First-principles data

## molybdenum(IV) selenide, free-standing 2D crystal
revPBE results
E_vac − E_CBM: 3.83 eV

## WSeTe, free-standing 2D crystal
r²SCAN results
remark: doubtful
E_vac − E_CBM: 4.08 eV

## CuF2, sheet
r²SCAN results
E_vac − E_CBM: 6.42 eV

## WMoS3Se, free-standing 2D crystal, +1.6% uniaxial strain in its plane, at right angles to a shortest lattice vector
r²SCAN results
remark: doubtful
E_vac − E_CBM: 4.39 eV

## yttrium trichloride, free-standing 2D crystal
PBE results
E_vac − E_CBM: 3.26 eV

## InGaSSe, free-standing 2D crystal, -0.5% biaxial strain in its plane
HSE06@PBE results
E_vac − E_CBM: 4.15 eV

## tungsten(IV) sulfide, free-standing 2D crystal, +0.75% biaxial strain in its plane
PBE results
E_vac − E_CBM: 4.03 eV

## tungsten(IV) telluride, free-standing 2D crystal
SCAN results
E_vac − E_CBM: 3.62 eV

## CrMoO6, free-standing 2D crystal, -1% biaxial strain in its plane
HSE06 results
remark: doubtful
E_vac − E_CBM: 7.26 eV

## BiSb3Se2Te4, free-standing 2D crystal
LDA results
E_vac − E_CBM: 4.80 eV

## CrOCl, sheet, +0.8% biaxial strain in its plane
HSE06 results
E_vac − E_CBM: 4.30 eV

## hafnium(IV) sulfide, free-standing 2D crystal
PBE results
E_vac − E_CBM: 5.09 eV

## ScGe2SbS5, sheet, +2% uniaxial strain along a shortest lattice vector, other dimensions held
PBE results
remark: doubtful
E_vac − E_CBM: 5.58 eV

## SbGaSe2Te, sheet
PW91 results
remark: doubtful
E_vac − E_CBM: 4.45 eV

## WMoSe4, free-standing 2D crystal
PBEsol results
E_vac − E_CBM: 3.81 eV

## AlSe, sheet
LDA results
E_vac − E_CBM: 3.79 eV

## HfNI, sheet
LDA results
E_vac − E_CBM: 4.29 eV

## gallium monosulfide, free-standing 2D crystal, -0.5% uniaxial strain in its plane, at right angles to a shortest lattice vector
RPBE results
E_vac − E_CBM: 3.64 eV

## stannic selenide, free-standing 2D crystal, on the lattice of SnS2
PBE results
E_vac − E_CBM: 5.09 eV

## BiSbTe3, sheet, +3% biaxial strain in its plane
HSE06@PBE results
E_vac − E_CBM: 4.57 eV

## InSbTe3, free-standing 2D crystal, -1.5% biaxial strain in its plane
PBE results
remark: doubtful
E_vac − E_CBM: 4.47 eV

## MoSeTe, free-standing 2D crystal
WC results
remark: doubtful
E_vac − E_CBM: 4.17 eV

## ZrSn3S8, free-standing 2D crystal
r²SCAN results
E_vac − E_CBM: 5.84 eV

## SnSeTe, free-standing 2D crystal, +3.6% biaxial strain in its plane
r²SCAN results
remark: doubtful
E_vac − E_CBM: 5.32 eV